{"compound": "Ca2HfO4", "space_group": "Pbam", "system": "(110) surface, ending in Ca over O", "method": "DFT (r2SCAN)", "surface formation energy [J m⁻²]": 1.39}
{"compound": "calcium hafnium oxide (Ca6HfO8)", "space_group": "Fm-3m", "system": "cobalt on the hafnium site (Co_Hf)", "method": "hybrid DFT (HSE06)", "remark": "further charges may be stable", "transition level ε(+/0) measured from the VBM [eV]": 0.78, "donor ionization energy (+/0) [eV]": 5.07, "acceptor ionization energy (0/-) [eV]": 2.24, "transition level ε(0/-) measured down from the CBM [eV]": 3.61, "transition level ε(-/2-) measured from the VBM [eV]": 3.15, "transition level ε(-/2-) measured down from the CBM [eV]": 2.70}